Relaxed structures from a DFT study of these cases:
- solid Sn(C12H20P)2 (C12H20P has SMILES CC(C)(C)c1ccc(C(C)(C)C)[p-]1); molecular crystal, an ordered model of a disordered crystal
- gaseous Sn(C12H20P)2 (C12H20P has SMILES CC(C)(C)c1ccc(C(C)(C)C)[p-]1); an ordered model of a disordered crystal

They can include metastable forms, forms that only their symmetry keeps from distorting, and reference structures, such as a clean host or a free molecule. Many lattices were held, and may come from another functional.

The crystal (Sn(C12H20P)2), relaxed in rev-vdW-DF2 with the lattice free:
{"group": "P2_1/c", "cell": {"a": 15.906, "b": 19.968, "c": 20.327, "beta": 128.18}, "sites": [["C", "4e", 0.0185, 0.7099, 0.1047], ["C", "4e", 0.0202, 0.1879, 0.0806], ["C", "4e", 0.0242, 0.0289, 0.8989], ["C", "4e", 0.03, 0.2498, 0.1911], ["C", "4e", 0.0315, 0.5084, 0.877], ["C", "4e", 0.0382, 0.6958, 0.832], ["C", "4e", 0.0574, 0.7482, 0.7374], ["C", "4e", 0.0863, 0.6941, 0.7917], ["C", "4e", 0.0894, 0.2358, 0.156], ["C", "4e", 0.1051, 0.7369, 0.1932], ["C", "4e", 0.1086, 0.1993, 0.6263], ["C", "4e", 0.1406, 0.042, 0.5213], ["C", "4e", 0.1418, 0.0092, 0.9442], ["C", "4e", 0.146, 0.0014, 0.4596], ["C", "4e", 0.1472, 0.5415, 0.39], ["C", "4e", 0.1562, 0.7002, 0.6877], ["C", "4e", 0.167, 0.6092, 0.0348], ["C", "4e", 0.1845, 0.5244, 0.5281], ["C", "4e", 0.1922, 0.6827, 0.2438], ["C", "4e", 0.195, 0.5674, 0.9956], ["C", "4e", 0.1977, 0.202, 0.2218], ["C", "4e", 0.2092, 0.071, 0.9621], ["C", "4e", 0.2113, 0.041, 0.4404], ["C", "4e", 0.2168, 0.6733, 0.0568], ["C", "4e", 0.2627, 0.5165, 0.7555], ["C", "4e", 0.2834, 0.0765, 0.9469], ["C", "4e", 0.2859, 0.6826, 0.0371], ["C", "4e", 0.3039, 0.2093, 0.5702], ["C", "4e", 0.3091, 0.1831, 0.0079], ["C", "4e", 0.3102, 0.7233, 0.4696], ["C", "4e", 0.334, 0.7022, 0.6021], ["C", "4e", 0.3387, 0.1388, 0.9718], ["C", "4e", 0.3406, 0.077, 0.779], ["C", "4e", 0.3493, 0.7463, 0.0541], ["C", "4e", 0.3634, 0.2497, 0.5463], ["C", "4e", 0.3688, 0.2085, 0.485], ["C", "4e", 0.3708, 0.54, 0.3334], ["C", "4e", 0.3831, 0.5012, 0.8211], ["C", "4e", 0.3966, 0.0636, 0.3679], ["C", "4e", 0.3994, 0.0567, 0.2154], ["C", "4e", 0.4259, 0.023, 0.8323], ["C", "4e", 0.43, 0.0065, 0.275], ["C", "4e", 0.4367, 0.5589, 0.8843], ["C", "4e", 0.4452, 0.0494, 0.174], ["C", "4e", 0.4696, 0.7305, 0.106], ["C", "4e", 0.4785, 0.2368, 0.1266], ["C", "4e", 0.486, 0.0056, 0.7985], ["C", "4e", 0.4923, 0.5492, 0.5776], ["H", "4e", 0.0065, 0.5406, 0.1505], ["H", "4e", 0.0084, 0.1399, 0.1008], ["H", "4e", 0.0114, 0.5512, 0.6629], ["H", "4e", 0.0168, 0.0654, 0.9359], ["H", "4e", 0.0189, 0.0367, 0.6124], ["H", "4e", 0.0211, 0.1657, 0.3929], ["H", "4e", 0.0234, 0.0156, 0.1109], ["H", "4e", 0.0328, 0.175, 0.5757], ["H", "4e", 0.0331, 0.5362, 0.831], ["H", "4e", 0.043, 0.2482, 0.435], ["H", "4e", 0.0536, 0.6948, 0.0742], ["H", "4e", 0.0541, 0.6572, 0.8765], ["H", "4e", 0.0591, 0.71, 0.4672], ["H", "4e", 0.0594, 0.1775, 0.052], ["H", "4e", 0.0952, 0.0154, 0.5379], ["H", "4e", 0.0956, 0.5849, 0.3754], ["H", "4e", 0.0975, 0.6594, 0.6542], ["H", "4e", 0.1011, 0.0906, 0.4938], ["H", "4e", 0.1106, 0.5949, 0.0462], ["H", "4e", 0.1197, 0.5191, 0.3299], ["H", "4e", 0.1373, 0.5696, 0.5167], ["H", "4e", 0.143, 0.655, 0.8049], ["H", "4e", 0.1528, 0.2103, 0.6021], ["H", "4e", 0.1558, 0.1632, 0.6782], ["H", "4e", 0.158, 0.6363, 0.2478], ["H", "4e", 0.1736, 0.0899, 0.4121], ["H", "4e", 0.1788, 0.0102, 0.0675], ["H", "4e", 0.1876, 0.1551, 0.2449], ["H", "4e", 0.1879, 0.7114, 0.6537], ["H", "4e", 0.2028, 0.7112, 0.0877], ["H", "4e", 0.216, 0.0136, 0.3956], ["H", "4e", 0.2203, 0.0258, 0.212], ["H", "4e", 0.2207, 0.1991, 0.515], ["H", "4e", 0.2216, 0.0522, 0.5795], ["H", "4e", 0.2236, 0.6819, 0.7503], ["H", "4e", 0.2242, 0.7113, 0.4302], ["H", "4e", 0.2265, 0.5258, 0.7866], ["H", "4e", 0.229, 0.6708, 0.2136], ["H", "4e", 0.2292, 0.5606, 0.4224], ["H", "4e", 0.2376, 0.1897, 0.1941], ["H", "4e", 0.2499, 0.5612, 0.7183], ["H", "4e", 0.2499, 0.6863, 0.5656], ["H", "4e", 0.2513, 0.2351, 0.2762], ["H", "4e", 0.2559, 0.6998, 0.3081], ["H", "4e", 0.2691, 0.5389, 0.5637], ["H", "4e", 0.2785, 0.0592, 0.7146], ["H", "4e", 0.2879, 0.1961, 0.4278], ["H", "4e", 0.2934, 0.05, 0.4978], ["H", "4e", 0.2969, 0.0373, 0.917], ["H", "4e", 0.3009, 0.0905, 0.8064], ["H", "4e", 0.3024, 0.2366, 0.6167], ["H", "4e", 0.312, 0.5599, 0.2696], ["H", "4e", 0.3224, 0.7411, 0.9348], ["H", "4e", 0.3276, 0.5284, 0.3584], ["H", "4e", 0.3423, 0.0966, 0.1994], ["H", "4e", 0.3442, 0.161, 0.5983], ["H", "4e", 0.3545, 0.6769, 0.4797], ["H", "4e", 0.3555, 0.059, 0.3958], ["H", "4e", 0.36, 0.7225, 0.6626], ["H", "4e", 0.3628, 0.1072, 0.3257], ["H", "4e", 0.3759, 0.123, 0.7751], ["H", "4e", 0.3822, 0.6571, 0.6157], ["H", "4e", 0.4001, 0.1502, 0.9648], ["H", "4e", 0.4015, 0.5642, 0.9168], ["H", "4e", 0.4112, 0.2358, 0.4663], ["H", "4e", 0.4119, 0.1611, 0.5143], ["H", "4e", 0.4259, 0.6069, 0.853], ["H", "4e", 0.4278, 0.5125, 0.539], ["H", "4e", 0.4278, 0.0843, 0.1256], ["H", "4e", 0.4288, 0.58, 0.3725], ["H", "4e", 0.4557, 0.5962, 0.5773], ["H", "4e", 0.4693, 0.0587, 0.9517], ["H", "4e", 0.4741, 0.7097, 0.3877], ["H", "4e", 0.4768, 0.0499, 0.568], ["H", "4e", 0.4775, 0.2065, 0.1715], ["H", "4e", 0.4807, 0.7154, 0.8427], ["H", "4e", 0.4819, 0.0736, 0.4189], ["H", "4e", 0.4846, 0.6933, 0.0743], ["H", "4e", 0.4853, 0.2236, 0.8844], ["H", "4e", 0.4979, 0.2106, 0.3317], ["P", "4e", 0.0347, 0.1974, 0.2651], ["P", "4e", 0.2073, 0.1464, 0.0093], ["P", "4e", 0.2882, 0.609, 0.9872], ["P", "4e", 0.4804, 0.0518, 0.7202], ["Sn", "4e", 0.1262, 0.1761, 0.8406], ["Sn", "4e", 0.3857, 0.5761, 0.1567]]}

A free molecule (24 C, 40 H, 2 P and 1 Sn atoms), relaxed in rev-vdW-DF2:
67
pbc="F F F"
H 1.835 -0.231 -3.564
H 3.316 -0.411 -1.454
H -3.099 1.934 -0.137
H -1.309 3.796 -0.203
H -1.233 -3.124 -5.211
H -0.646 -3.818 -3.672
H 0.508 -3.072 -4.805
H -2.341 -0.597 -2.655
H -2.298 -2.358 -2.37
H -2.882 -1.723 -3.93
H -0.659 0.483 -4.29
H -1.343 -0.614 -5.519
H 0.413 -0.564 -5.259
H 2.831 -4.11 0.022
H 3.984 -3.61 1.293
H 4.152 -2.98 -0.371
H 0.889 -3.344 1.527
H 0.899 -1.689 2.201
H 2.098 -2.886 2.752
H 2.755 -0.068 1.608
H 4.132 -0.595 0.599
H 3.917 -1.267 2.229
H -4.423 1.15 2.335
H -3.338 0.647 3.657
H -4.591 -0.478 3.056
H -2.96 -1.189 -0.26
H -4.229 0.035 0.022
H -4.35 -1.563 0.79
H -2.862 -2.233 2.67
H -1.558 -1.163 3.243
H -1.444 -1.933 1.634
H 2.068 5.278 0.517
H 0.32 5.266 0.201
H 1.375 4.066 -0.595
H 3.161 3.592 1.958
H 2.606 2.313 0.843
H 2.258 2.191 2.589
H 0.622 3.835 3.679
H -0.216 5.054 2.685
H 1.539 5.208 2.993
Sn 0.06 0.455 -0.484
C 1.527 -0.806 -2.687
C 2.333 -0.885 -1.518
C -2.19 1.89 0.468
C -1.215 2.925 0.449
C 0.319 -1.496 -2.592
C 1.775 -1.663 -0.49
C -1.901 0.847 1.364
C -0.137 2.705 1.307
P 0.174 -2.305 -0.993
P -0.343 1.16 2.203
C -0.509 -2.995 -4.39
C -2.141 -1.573 -3.127
C -0.562 -0.513 -4.749
C 3.426 -3.267 0.406
C 1.537 -2.524 1.875
C 3.379 -0.931 1.328
C -3.866 0.298 2.756
C -3.644 -0.77 0.493
C -2.134 -1.468 2.354
C 1.201 4.621 0.342
C 2.337 2.892 1.743
C 0.723 4.491 2.8
C -0.715 -1.627 -3.701
C 2.513 -2.077 0.777
C -2.868 -0.274 1.725
C 1.023 3.663 1.53

A free molecule (24 C, 40 H, 2 P and 1 Sn atoms), relaxed in rev-vdW-DF2:
67
pbc="F F F"
H 2.696 -2.022 -2.159
H 2.589 0.537 -2.513
H -2.886 -2.078 0.813
H -3.36 -1.423 -1.643
H 4.726 -3.141 0.537
H 4.054 -3.72 -1.007
H 4.01 -4.775 0.431
H 1.413 -2.878 2.343
H 3.175 -2.689 2.524
H 2.467 -4.313 2.327
H 1.494 -3.966 -1.277
H 0.432 -3.648 0.118
H 1.52 -5.063 0.129
H 0.712 2.614 1.124
H 1.901 3.941 1.134
H 2.287 2.4 1.941
H 0.588 2.734 -1.41
H 2.078 2.704 -2.396
H 1.733 4.096 -1.346
H 3.99 3.832 -0.231
H 4.354 2.398 -1.235
H 4.438 2.283 0.541
H -0.029 0.926 2.783
H -0.951 0.989 4.307
H -1.435 2.019 2.937
H -4.034 -0.736 3.07
H -3.799 1.03 3.116
H -3.247 0.022 4.485
H -1.23 -1.485 4.228
H -0.367 -1.589 2.674
H -1.999 -2.296 2.846
H -4.613 1.648 -3.882
H -5.006 1.69 -2.139
H -4.746 0.129 -2.957
H -2.311 0.96 -4.658
H -2.364 -0.545 -3.702
H -1.02 0.603 -3.479
H -1.416 2.861 -2.362
H -3.054 3.318 -1.83
H -2.684 3.188 -3.569
Sn -0.081 -0.42 -0.464
C 2.57 -1.323 -1.327
C 2.492 0.08 -1.524
C -2.684 -1.075 0.426
C -2.962 -0.709 -0.917
C 2.46 -1.716 0.01
C 2.326 0.816 -0.337
C -2.173 -0.025 1.21
C -2.67 0.625 -1.214
P 2.273 -0.288 1.079
P -2.044 1.477 0.234
C 3.915 -3.733 0.085
C 2.389 -3.262 2.008
C 1.431 -4.008 -0.179
C 1.787 2.847 1.067
C 1.657 3 -1.423
C 3.886 2.736 -0.297
C -1.04 1.027 3.209
C -3.346 0.064 3.387
C -1.358 -1.449 3.134
C -4.409 1.175 -2.908
C -2.103 0.524 -3.667
C -2.489 2.743 -2.58
C 2.537 -3.162 0.483
C 2.395 2.335 -0.248
C -1.964 -0.098 2.718
C -2.903 1.264 -2.577
